[r²SCAN] NiSn2 (space group I4/mcm): crystallographic density Dx = 8.709 g/cc, average distance from each atom to its closest neighbor = 2.749 Å, unit cell dimension a = 6.375 Å, cell parameter along the c axis = 5.557 Å, average distance from the Ni site to its 10 nearest neighbors = 2.755 Å
[WC] CuMo7 (space group P4/mmm): average DOS within approximately ±0.2 eV of the Fermi level = 0.875 states/eV per atom
[r²SCAN] BaLiZnAl (space group R3m): average DOS within approximately ±0.2 eV of the Fermi level = 0.416 states/eV per atom, average Fermi velocity = 4.452 10⁵ m/s
[DFT-LDA] C6H18B3Cl6N3Ge3 (space group R3c): calculated smallest direct gap = 4.562 eV
[GGA-PBEsol] NbFe2Co8 (space group C2/m): net spin moment = 1.3 Bohr magnetons per atom
[SevenNet-0 (machine-learned potential)] Ti6Al2O (space group Fm-3m), using the Ti6In2O cell parameters: aggregate compressional wave velocity VP = 5.744 km/s, transverse elastic wave velocity in the polycrystal = 2.558 km/s, ΘD (elastic) = 339.7 K
[GGA-PBEsol] BaNiO3 (space group P6_3mc), +2.25% isotropic strain within the (0001) plane: mean in-plane stress σ∥ (positive = tensile) = 4.334 GPa
[HSE] Zr3TiO8 (space group P-43m), +1.2% biaxial strain in the (001) plane (remark: doubtful: two programs disagree under PBEsol): electron effective mass m* = 2.43 m0
[rev-vdW-DF2] CdSiN2 (space group P-6m2), using the ZnSiN2 cell parameters: average DOS within approximately ±0.2 eV of the Fermi level = 0.344 states/eV per atom, average Fermi velocity = 5.505 10⁵ m/s
[r²SCAN] CrIr5 (space group Cmmm), spin-parallel state: net spin moment = 0.1 Bohr magnetons per atom
[PET-MAD-S 1.6 (machine-learned potential)] AgNCO (space group R3m) (remark: without LO-TO splitting): top zone-centre optical mode = 2192 cm⁻¹
[r2SCAN-L] Si2CGe (space group Pmc2_1), -1.5% biaxial strain parallel to (100), zero out-of-plane strain: average DOS within approximately ±0.2 eV of the Fermi level = 0.056 states/eV per atom, elastic strain energy = 7.745 meV/atom, mean in-plane stress σ∥ (positive = tensile) = -5.405 GPa
[WC] Li2Nb2SeTe3 (space group P3m1), at 4 GPa: calculated band gap Eg = 0.5 eV
[vdW-DF3-opt2] Zr4PbC2Se (space group P-6m2): E_form = -1.0 eV/atom
[GGA-PBEsol] SrPb2 (space group P21/m): average volume per atom = 34 Å³ per atom
[HSE] W2Ru5Co (space group Amm2): average volume per atom = 13 Å³ per atom
[rVV10] C8H4I2O2 (space group C2/c): polycrystalline shear modulus in the Voigt-Reuss-Hill approximation = 4.86 GPa, Young's modulus E in the Hill approximation = 13.15 GPa, νH = 0.352
[LDA (VWN)] CoNiW2P4 (space group P-3m1), at a pressure of 3 GPa: average DOS within approximately ±0.2 eV of the Fermi level = 0.321 states/eV per atom
[GGA-PBEsol] HfTi4C5 (space group R-3m): E_form = -0.9 eV/atom
[PET-OMat-S (machine-learned potential)] Hf2VGe2 (space group P4/mbm): E_form = -0.6 eV/atom
[r²SCAN] Ti3W3CN5 (space group P3m1): calculated band gap Eg = 0.0 eV
[MACE-MPA-0 (machine-learned potential)] MgZn4SSe4 (space group R3m), -1.5% isotropic strain within the (10-10) plane: average volume per atom = 23 Å³ per atom
[r2SCAN+SOC] CaNiO3 (space group Pm-3m) (remark: doubtful): calculated band gap Eg = 0.0 eV
[TASK] BiSc3O6 (space group R-3): median energy of optical excitations = 8.170 eV
[r²SCAN] TaRhCoPt (space group Pmmm): average DOS within approximately ±0.2 eV of the Fermi level = 0.296 states/eV per atom, average Fermi velocity = 3.859 10⁵ m/s, spin polarisation in the vicinity of the Fermi level = -65.09 %, largest local magnetic moment (spin contribution) = 1.219 Bohr magnetons
[r²SCAN] MnRu2In3 (space group P4/mmm): average volume per atom = 17 Å³ per atom
[vdW-DF2] Ti4S3SeTe4 (space group P3m1): average volume per atom = 27 Å³ per atom
[MS-B86bl] CoCrRhSe4 (space group Cm), spins up-up-down: net spin moment = 0.3 Bohr magnetons per atom
[GGA-PBEsol] Ba3SiO (space group Imma): average volume per atom = 30 Å³ per atom
[WC] CrAlF6 (space group R-3): E_form = -3.0 eV/atom
[GGA-PBEsol] NbCrSi3C5 (space group P3m1): crystallographic density Dx = 4.338 g/cc, average distance from each atom to its closest neighbor = 1.906 Å, unit cell dimension a = 3.114 Å, cell parameter along the c axis = 13.18 Å, average distance from the Cr site to its 4 nearest neighbors = 1.906 Å
[r2SCAN0] Bi4Ti3O12 (space group I4/mmm), at a pressure of 2.5 GPa: optical constant k at λ = 589 nm = 0.000